{"formula": "Al3Zr", "sg": "I4/mmm, #139", "case": "D0_23 structure, 0.2 at.% excess Zr", "xc": "r²SCAN + dilute-defect thermodynamics", "remark": "this method missed its lab check on diffusion in compounds; a lower path may exist", "Q_eff ⊥ c (300 °C, Al antisite-vacancy pair, formation + migration) [eV]": 9.98, "effective Ea of diffusion by the divacancy mechanism at 300 °C, basal plane, sum of formation and migration energies [eV]": 6.12}